- Cu3 Ho3 Sb4 (I4̄3d): r2SCAN density ρ 9.05 g/cm³, E_hull (compound itself excluded from the hull) -5 meV/atom
- Hf6 Mo11 O48 Rh1 (Cm): r²SCAN+rVV10 density ρ 5.03 g/cm³, E_hull (compound itself excluded from the hull) 66 meV/atom, cohesion energy 6.20 eV/atom
- barium chloride iodide (P4/nmm): r²SCAN+rVV10 density ρ 4.73 g/cm³, E_hull (compound itself excluded from the hull) 9 meV/atom, cohesion energy 4.27 eV/atom [experiment: BaICl (Pnma): density 4.6 g/cm³ (Eu-doped)]
- MgAlH5 (C2221): r2SCAN density ρ 1.50 g/cm³, E_hull (compound itself excluded from the hull) 9 meV/atom, cohesion energy 2.57 eV/atom
- GeSi15 (P1): HSE06 density ρ 2.53 g/cm³, E_hull (compound itself excluded from the hull) 4 meV/atom
- β-tetraphosphorus pentasulfide: r²SCAN+rVV10 density ρ 2.28 g/cm³, E_hull (compound itself excluded from the hull) 17 meV/atom, cohesion energy 3.47 eV/atom [experiment: density 2.26 g/cm³ (β, single crystal, X-ray density, X-ray diffraction)]
- NaTl-type LiGa: r2SCAN density ρ 4.33 g/cm³, cohesion energy 2.57 eV/atom, N(EF) 0.084 per eV per atom
- Co3 In2 O8 (C2/m): r²SCAN+U density ρ 6.53 g/cm³, E_hull (compound itself excluded from the hull) 44 meV/atom
- NiGa15Bi8P8 (C2): r²SCAN+rVV10 density ρ 6.36 g/cm³, E_hull (compound itself excluded from the hull) 128 meV/atom, cohesion energy 3.26 eV/atom, N(EF) 0.19 per eV per atom
- Cr8 In1 O48 Te8 Y7 (P1̄): r²SCAN+U density ρ 5.57 g/cm³, E_hull (compound itself excluded from the hull) 3 meV/atom
- ErCu4Al (P-6m2): r2SCAN density ρ 8.30 g/cm³, E_hull (compound itself excluded from the hull) 76 meV/atom, N(EF) 0.57 per eV per atom
- Ca26 Hg1 O27 (Fm3̄m): r²SCAN0 density ρ 3.77 g/cm³, E_hull (compound itself excluded from the hull) 11 meV/atom